First-principles data

formula  symmetry  system  theory  remark  result
rhombohedral Br1 Cu1 O2(11-20) surface  R-3m  thickness t = 9.4 Å  DFT-PBEsol  -  workfunction 5.76 eV
orthorhombic K1 Li1 O1(001) surface  Cmce  thickness t = 12.8 Å  DFT (LDA)  -  CBM depth below vacuum 2.57 eV
tetragonal Ir1 O4 Rb3  I4/mmm  substitutional rhodium on the iridium site, 1 in every 4 substituted  r2SCAN+D3(BJ)  -  net μ_spin per cell 8 μB; maximum atom-resolved spin moment 0.932 μB
orthorhombic Al7 Cu1 Ni1 Pt3  Amm2  neutral aluminum vacancy (site 3 of 5), relative to the pure elements, supercell of 24 atoms  DFT (r2SCAN)  -  ΔE_f 3.31 eV
trigonal Al2 Ga1 N6 Sc3  P-3m1  neutral aluminum antisite on the gallium site, relative to the pure elements, supercell of 48 atoms  N12  doubtful: it includes the strain energy of another functional's geometry  ΔE_f -1.98 eV
monoclinic In6 S2 Se3 Te1  Cm  neutral tellurium antisite on the sulfur site (site 2 of 2), supercell of 36 atoms  r2SCAN+D3(BJ)  -  average outward breathing displacement of the defect's nearest neighbours 0.117 Å; maximum atomic displacement in the host lattice 0.175 Å
tetragonal Ta1 V1 W4(110) surface  P4/mmm  thickness t = 6.7 Å  HSE12+SOC  -  density of states N(E) averaged over approximately E_F ± 0.2 eV 0.546 states/eV per atom
HfTi3C2N2  R-3m  -  PBEsol+DMFT  -  maximum dynamically screened moment of a d shell in the paramagnetic state 0.108 μB; maximum equal-time d-shell moment 1.470 μB
orthorhombic B2 N1 P1(110) surface  Pmc21  thickness t = 12.5 Å  SCAN  doubtful: it includes the strain energy of another functional's geometry  surface energy per unit area 0.47 J m⁻²
Ba3Al2Sn2  Immm  (100) surface, 11.4 Å film  hybrid DFT (HSE06)  -  density of states N(E) averaged over approximately E_F ± 0.2 eV 0.637 states/eV per atom
trigonal Hf2 Se3 Te3 Ti1  P3m1  substitutional antimony on the tellurium site (site 1 of 3), 1 in every 12 substituted  HSE06+D3(BJ)  -  density of states N(E) averaged over approximately E_F ± 0.4 eV 0.162 states/eV per atom
tetragonal Au1 Nb3  P4/mmm  -  hybrid DFT (HSE06)  doubtful: it includes the strain energy of another functional's geometry  ΔH_f -0.08 eV/atom
CuCNS  P63mc  Ti substituting for Cu, 1 in 8  DFT-PBEsol  -  substitution energy 0.89 eV
Mg2CuAs2O8  P-1  neutral He interstitial, 26-atom cell, from the pure elements  SevenNet-l3i5 (machine-learned potential)  -  ΔE_f 0.20 eV
hexagonal Sb3 Y5  P63/mcm  substitutional lutetium on the yttrium site (15-fold site), 1 in every 20 substituted  r2SCAN+rVV10  -  substitution energy 0.38 eV
orthorhombic Nb1 W2(100) surface  Cmmm  thickness t = 9.6 Å  hybrid DFT (HSE06)  doubtful: it includes the strain energy of another functional's geometry  surface energy per unit area 3.95 J m⁻²
tetragonal Ga2 Pt4 Sr1(001) surface  P42/mnm  thickness t = 6.0 Å  DFT-PBEsol  -  density of states N(E) averaged over approximately E_F ± 0.2 eV 0.600 states/eV per atom
D0c Pt3Al  -  substitutional tungsten on the aluminum site, 1 in every 8 substituted  DFT (r2SCAN)  -  density of states N(E) averaged over approximately E_F ± 0.4 eV 0.466 states/eV per atom
rhombohedral Li1 O6 Sr3 Ta1  R-3c  substitutional magnesium on the lithium site, 1 in every 4 substituted  DFT (r2SCAN)  -  lattice constant a 9.820 Å; length of lattice vector c 11.16 Å; mean dopant–neighbour distance over the 6 closest atoms 2.194 Å; ΔV/V (per-atom volumes) 0.046 %
orthorhombic Al1 Ga1 Nb1 Ti1  Pmmm  substitutional zinc on the aluminum site, 1 in every 8 substituted  DFT (r2SCAN)  -  lattice constant a 3.902 Å; lattice parameter b 4.008 Å; length of lattice vector c 4.082 Å; mean dopant–neighbour distance over the 12 closest atoms 2.821 Å; ΔV/V (per-atom volumes) -0.263 %
cubic Al1 Fe1 Mn1 Ti1  F-43m  substitutional tin on the aluminum site, 1 in every 8 substituted  PBEsol+DMFT  -  maximum dynamically screened moment of a d shell in the paramagnetic state 2.127 μB; maximum equal-time d-shell moment 2.700 μB
tetragonal Ti1 Zn1 Zr4  P4/mmm  -  hybrid DFT (HSE06)  doubtful: it includes the strain energy of another functional's geometry  ΔH_f -0.02 eV/atom
rhombohedral Bi2Te3  R-3m  Sc substituting for Bi, 1 in 14  hybrid DFT (HSE06)  doubtful: it includes the strain energy of another functional's geometry  substitution energy -2.94 eV
rhombohedral C4 Nb1 Ta2 V1  R-3m  substitutional tungsten on the niobium site, 1 in every 4 substituted  hybrid DFT (HSE06)  -  substitution energy 1.78 eV
rhombohedral Ba4 La3 Te8 Y1  R-3m  -  hybrid DFT (HSE06)  -  density of states N(E) averaged over approximately E_F ± 0.4 eV 0.412 states/eV per atom
La5 Mg6 Sr1  -  thin film exposing the (001) face, around 8 Å thick, {110} surface in the parent cubic setting  hybrid DFT (HSE06)  -  workfunction 3.36 eV
trigonal Ag5 Al1(11-20) surface  P-3m1  thickness t = 8.7 Å  r2SCAN+SOC  doubtful: it includes the strain energy of another functional's geometry  surface energy per unit area 1.08 J m⁻²
trigonal Ba1 Ca1 Ga2 Pt2  P-3m1  substitutional hafnium on the calcium site, 1 in every 4 substituted  hybrid DFT (HSE06)  -  substitution energy -0.38 eV
rhombohedral Hf2 Rh1 Ti3  R-3m  neutral hafnium antisite on the titanium site, supercell of 24 atoms  DFT (r2SCAN)  -  average outward breathing displacement of the defect's nearest neighbours 0.034 Å; maximum atomic displacement in the host lattice 0.052 Å
orthorhombic Ga2 Mo1 Ti3(100) surface  Cmmm  thickness t = 4.3 Å  SG4  doubtful: it includes the strain energy of another functional's geometry  surface energy per unit area 2.20 J m⁻²
Zr2InAl  Pmmm  (110) surface, 7.5 Å film  hybrid DFT (HSE06)  -  density of states N(E) averaged over approximately E_F ± 0.2 eV 0.617 states/eV per atom
Cs2Rb2OBr2  I4/mmm  -  r2SCAN50  -  calculated largest E_g near the Fermi energy 4.703 eV; calculated HOMO-LUMO energy gap ΔE_HL 4.703 eV